Calculated properties

Sb2Se3 (Pnma)
functional: PBE+rVV10L
remark: doubtful: it includes the strain energy of another functional's geometry
ΔH_f: -0.26 eV per atom
measured: formation enthalpy = -127.7 kJ/mol (298 K)